Calculated properties

| Crystal | Space group | Case | Method | Remark | Result |
|---|---|---|---|---|---|
| c-[C(CH)CHCHCHCH]* + O* → c-[C(C)CHCHCHCH]* + OH* on Ir(211) | - | - | harmonic transition-state theory on optB88-vdW//rev-vdW-DF2 | the same calculation in rev-vdW-DF2 missed its lab check on barriers | log10 of the forward rate constant in s⁻¹ (200 °C, per site at unit coverages) -1.1; log10 of the forward rate constant in s⁻¹ (300 °C, per site at unit coverages) 1.5; log10 of the forward rate constant in s⁻¹ (400 °C, per site at unit coverages) 3.3; log10 of the backward rate constant in s⁻¹ (300 °C, per site at unit coverages) -0.1 |
| TiN | Fm-3m | Al migration by the interstitial mechanism | r2SCAN | not checked against measurements | migration barrier (in all three dimensions) 1.89 eV; solution energy at the highest saddle (against bulk Al) 10.07 eV |
| amorphous InGaZnO4 (cooled at 3 K/ps) | - | In atom (bonded to 6 O; 2.68 Å from the defect) at interstitial H (charge +1; as a hydroxyl; nearest metals Ga at 2.5 Å, Ga at 2.5 Å, In at 2.7 Å, In at 2.7 Å and In at 3.0 Å) | r2SCAN | not checked against measurements; a learned potential made the glass; without the cell's charged background, about 0.2 eV higher per unit of positive charge; with the core hole its sign may differ | initial-state In 1s binding-energy shift (relative to its element's mean in the defect-free film) -0.23 eV; initial-state In 1s binding-energy shift (relative to the same atom without the defect) 0.26 eV |
| the gas-phase reaction CoCp(CO) + HOSiH2OSiH2OH → CoH(OSiH2OSiH2OH)Cp(CO) | - | second reactant: a molecular model of a pair of neighbouring silanols; surface modeled: silica | PBE0-D3(BJ)//ωB97X-D3(BJ) | not checked against measurements; a proton relay through the neighboring OH wasn't searched, and can be far lower | activation enthalpy at 298 K (from separated reactants, singlet path) 84.1 kJ/mol |
| S at the Σ5 (210)[001] symmetric tilt grain boundary of Cu (fcc) | - | number of solute atoms per unit GB area = 1.17 nm⁻² | RPBE | the same calculation in r2SCAN missed its lab check | segregation energy from its most stable site in bulk Cu (negative if bound) (most stable site) -0.97 eV |
| titanium monocarbide | Fm$\bar{3}$m, #225 | $\mathrm{B_{i}}$ defect, energetically preferred site, surrounded by 4 C and 4 Ti, B chemical potential from rhombohedral α-B | r2SCAN | not checked against measurements | solution energy (without zero-point energy) 1.96 eV |
| rutile SnO2 | - | Re on Sn's site | DD-RSH-CAM | - | distance from the Re atom to its nearest neighbour, O (charge +3) 1.85 Å; displacement of the Re atom from the lattice site (charge +3) 0.00 Å; distance from the Re atom to its nearest neighbour, O (charge +2) 1.88 Å; displacement of the Re atom from the lattice site (charge +2) 0.00 Å; distance from the Re atom to its nearest neighbour, O (charge +1) 1.94 Å; displacement of the Re atom from the lattice site (charge +1) 0.00 Å |
| Ru(0001) with 4.0 Cl/nm² on the terrace | - | etch step *RuOCl2 + *Cl → RuOCl3(g) (the Ru is an adatom, and takes Cl from the terrace), lateral cell area of 1.01 nm² | r2SCAN+rVV10 | not checked against measurements; the saddle may be that of another motion | activation barrier 0.57 eV; reverse barrier (from the adsorbed products) 0.15 eV |
| amorphous InGaZnO_x (In/Ga/Zn molar ratio 1/3/2) | - | O atom (bonded to 2 In, 1 Ga and 1 Zn at 1.89 to 2.30 Å), sample 4, generated by quenching, no defect introduced | r2SCAN | such values missed their lab check; a learned potential made the glass; the sign means little, as η is near 1 | quadrupole coupling C_Q of ¹⁷O -2.34 MHz; field-gradient asymmetry η 0.98 |
| the gas-phase oxidative addition CoCl2 + SiH4 → CoH(SiH3)Cl2 | - | - | transition-state theory with Eckart tunneling on PBE0-D3(BJ)//ωB97X-D3(BJ) | the same calculation in ωB97M-V missed its lab check on rates; a lower saddle may exist; part of the path wasn't followed, so the barrier may be higher; needs a change of spin, so may be far slower; may be far slower at low pressure; a path in another spin may be far faster | log10 of the rate constant in cm³ molecule⁻¹ s⁻¹ (100 °C, sextet path, high-pressure limit) -61.3; log10 of the rate constant in cm³ molecule⁻¹ s⁻¹ (200 °C, sextet path, high-pressure limit) -50.7; log10 of the rate constant in cm³ molecule⁻¹ s⁻¹ (300 °C, sextet path, high-pressure limit) -43.7; log10 of the rate constant in cm³ molecule⁻¹ s⁻¹ (400 °C, sextet path, high-pressure limit) -38.8 |
| gas-phase reaction HfCpEt3 → HfCpEt2 + Et | - | - | a collision-limit estimate on r2SCAN-D4//PBE0-D3(BJ) | not checked against measurements | log10 of an upper bound on the high-pressure rate constant in s⁻¹ (200 °C) -11.0; log10 of an upper bound on the high-pressure rate constant in s⁻¹ (300 °C) -5.6; log10 of an upper bound on the high-pressure rate constant in s⁻¹ (400 °C) -1.8 |
| amorphous In2O3 | - | reaction In-O + H2O → In-OH + H-O of one molecule with one In-O bond, at one 2.07 Å bond picked for a low transition state and for a low product, with the attacked In bonded to 5 O, and the leaving O to 3 In at angles of 90° and 143° to the bond | transition-state theory on r2SCAN+rVV10 | not checked against measurements; a learned potential made the glass; other bonds change too; may be several orders of magnitude too high; the search is unsure in glasses with a metal; includes the molecule's move from another atom, where it may react more easily; rough, as the saddle's unstable mode wasn't resolved; the attacked bond doesn't fully break; a higher saddle may lie on the way; no tunnelling or back reaction | log10 of the rate constant in s⁻¹ (once the molecule is beside the bond, 25 °C) 11.2 |
| non-crystalline SiO$_{2}$ | - | reaction Si-O + HBr → Si-Br + H-O of one molecule with one Si-O bond, at one 1.62 Å bond picked for a low product, with the attacked Si bonded to 4 O, and the leaving O to 2 Si at an angle of 143° to the bond, with the molecule beside it, before it reacts | r2SCAN+rVV10 | a learned potential made the glass | Bader charge of the attacked Si 3.26 e; Bader charge of the leaving O -1.63 e; Bader charge of the molecule's Br -0.13 e; Bader charge of the transferred H 0.16 e |
| monoclinic hafnia | - | $\mathrm{Li_{i}}$ defect, charge 0, spin 1/2, about C1 symmetry, nucleus: Hf with 7 O at 2.05 to 2.26 Å and 1 Li at 2.43 Å, with the most spin | HSE06 | hardly checked against measurements for such a metal; this charge is never the stable one; the orbital term is left out, and may be large; the isotropic part lacks core polarization | principal ¹⁷⁷Hf hyperfine value (smallest in size) 3.80 MHz; principal ¹⁷⁷Hf hyperfine value (middle in size) -15.2 MHz; principal ¹⁷⁷Hf hyperfine value (largest in size) -25.0 MHz |
| R3m-phase InGaZnO$_{4}$ doped on the Ga site at Sn/(Sn + Ga) = 11.1 at.% (1.4×10²¹ Sn atoms/cm³) | - | Ga/Zn layer-ordered crystal, periodic neutral dopants, pristine r2SCAN cell, no SOC | LAK on r2SCAN geometries | the same calculation in HSE06 missed its lab check | optical effective mass along c (undoped host with as many electrons in rigid bands) 0.518 m_e; optical effective mass perpendicular to c (undoped host with as many electrons in rigid bands) 0.444 m_e |
| isolated Ru adatom on Mo(110) under 3% biaxial tensile strain | - | - | RPBE | the same calculation in r2SCAN+rVV10 missed its lab check on metal adatoms | adsorption energy from the free atom (negative if bound) -5.816 eV |
| amorphous InGaZnO_x (In/Ga/Zn molar ratio 2/1/2) | - | Zn atom (bonded to 4 O; 3.81 Å from the defect) at an O vacancy holding one H (charge +1; as H on metal; the missing O was bonded to 1 In, 1 Ga and 1 Zn; nearest metals Ga at 1.8 Å, Zn at 1.9 Å, In at 2.2 Å, In at 3.5 Å and Ga at 3.5 Å) | r2SCAN | not checked against measurements; a learned potential made the glass; without the cell's charged background, about 0.2 eV higher per unit of positive charge; with the core hole its sign may differ | initial-state Zn 1s binding-energy shift (relative to its element's mean in the defect-free film) 0.14 eV; initial-state Zn 1s binding-energy shift (relative to the same atom without the defect) 0.03 eV |
| CH$_{3}$N(CH$_{2}$)CH$_{2}$CH$_{2}$N(CH$_{3}$)CH$_{3}$* fragmentation step giving CH$_{3}$N(CH$_{3}$)CH$_{2}$CH$_{2}$NCH$_{3}$* + CH$_{2}$* on a NiSi(111) slab with an Ni/Si mixed termination | - | - | r2SCAN+rVV10//rev-vdW-DF2 | not checked against measurements | reaction energy (each species adsorbed separately) -1.03 eV |
| Al(CH$_{3}$)$_{2}$Cl + SiH$_{3}$N(CH$_{3}$)$_{2}$ → Al(N(CH$_{3}$)$_{2}$)(CH$_{3}$)$_{2}$ + SiH$_{3}$Cl (ligand exchange, gas phase) | - | - | collision-limit rate theory on PBE0-D3(BJ)//ωB97X-D3(BJ) | not checked against measurements; no saddle was found, and the real rate may be far lower | log10 of an upper bound on the rate constant in cm³ molecule⁻¹ s⁻¹ (100 °C, high-pressure limit) -15.6; log10 of an upper bound on the rate constant in cm³ molecule⁻¹ s⁻¹ (200 °C, high-pressure limit) -14.5; log10 of an upper bound on the rate constant in cm³ molecule⁻¹ s⁻¹ (300 °C, high-pressure limit) -13.8; log10 of an upper bound on the rate constant in cm³ molecule⁻¹ s⁻¹ (400 °C, high-pressure limit) -13.3 |
| w-AlN with 12.5% of the cation sites occupied by Mg and 12.5% by Zr (dopants filling adjacent c-planes in sequence) | - | fully relaxed Al$_{36}$Mg$_{6}$Zr$_{6}$N$_{48}$ supercell | r2SCAN | - | longitudinal sound speed along c at open circuit 9.66 km/s |
| HZO | Pc, #7 | $\mathrm{C_{O}}$ defect, polar orthorhombic phase, Hf and Zr in alternate (001) planes, charge +3, spin 1/2, on the O site with 2 Hf and 2 Zr at a mean 2.19 Å, about C1 symmetry, nucleus: Zr with 6 O at 2.06 to 2.19 Å and 1 C at 2.32 Å, 2.32 Å from the atom with the most spin | PBEsol on HSE06 geometries | the isotropic part lacks core polarization | axial ⁹¹Zr hyperfine coupling b (A∥ = a + 2b) -5.71 MHz |
| gas-phase ion-pair formation e⁻ + Mo(NtBu)(NH2) → Mo(NtBu)⁺ + NH2⁻ + e⁻ | - | - | B2GP-PLYP-D3(BJ)//ωB97X-D3(BJ) | not checked against measurements; spin-contaminated | thermochemical threshold energy at 0 K 9.42 eV |
| amorphous In-Ga-Zn oxide (In:Ga:Zn = 1:1:2) | - | Zn atom (bonded to 4 O; 3.12 Å from the defect) at an O vacancy holding one H (charge -1; as H on metal; the missing O was bonded to 1 In, 1 Ga and 2 Zn; nearest metals In at 1.7 Å, In at 2.1 Å, Zn at 2.2 Å, Ga at 2.7 Å and Zn at 3.2 Å) | LAK on r2SCAN geometries | such values missed their lab check; a learned potential made the glass; metals trap two of the electrons, and in HSE06 such forms are almost never as stable as charge +1; includes a lasting rearrangement of the glass | quadrupole coupling C_Q of ⁶⁷Zn -16.2 MHz |
| Mg-Hf co-doped h-BN-like AlN (8.33% Mg, 8.33% Hf of cation sites), constrained to be planar | - | relaxed lattice parameters and positions (zero stress), one Al$_{40}$Mg$_{4}$Hf$_{4}$N$_{48}$ SQS, no configurational averaging | r2SCAN | not checked against measurements | energy relative to the wurtzite phase 155.3 meV per formula unit |